First-principles data

| Compound | Symmetry | Theory | Result |
|---|---|---|---|
| orthorhombic SrSn4Se2S3 | Imm2 | r²SCAN | crystal density 5.121 g/cm3; average nearest-neighbor distance ⟨d_NN⟩ 2.917 Å; cell parameter a 4.217 Å; b-axis lattice constant 5.944 Å; cell length c 21.13 Å; mean separation ⟨d⟩ between selenium and its 6 closest neighbors 3.001 Å |
| rhombohedral FeNi2Ag | R-3m | r²SCAN | crystal density 9.179 g/cm3; average nearest-neighbor distance ⟨d_NN⟩ 2.498 Å; cell parameter a 2.645 Å; cell length c 25.18 Å; average nearest-neighbor distance at the 12-coordinate Fe site 2.547 Å |